DFT results

Compound; Symmetry; Case; Theory; Remark; Result
Cs2N3Br; P4/mbm; -; r²SCAN; -; V/N 27.8 Å³ per atom
ordered ZnIn0.5Ga1.5O4; R-3m; -; r2SCAN+D3(BJ)-ATM; -; CBM effective mass 0.25 m_e
Nb2MoRh; Fm-3m; -; GGA-PBEsol; -; bulk modulus B_0 236 GPa
LiYBr4; C2/m; -; r2SCAN+D3(BJ); -; minimum optical phonon frequency ω_min at the Γ point (imaginary modes negative) 55.23 cm^-1
Sn2GeSi; R3m; -; r²SCAN; -; V/N 28.1 Å³ per atom
SrOsIrSe6; P312; -; OFR2; -; electronic density of states near the Fermi level (within about 0.2 eV) 0.651 states/eV per atom
ordered BiSeI0.5Cl0.5; Cm; -; r2SCAN+D3(BJ); -; V/N 33.0 Å³ per atom
Al4NAs2P; R3m; -; LDA; -; bulk modulus B_0 89 GPa
Cu2Tl2Se3S; C2; at 4 GPa; r²SCAN; -; minimum optical phonon frequency ω_min at the Γ point (imaginary modes negative) 41.63 cm^-1
corundum V2O3; R-3c; -2% biaxial strain in the (11-20) plane; GGA-PBEsol; without LO-TO splitting; ω_max(Γ) 660 cm^-1
LaAuMn2; R3m; -; r²SCAN; not the ground state; formation enthalpy -0.23 eV atom⁻¹
Sr2SiGeO6; P21; -; r²SCAN; -; "v_t (polycrystal) 2.809 km/s; θ_D^el 380.4 K"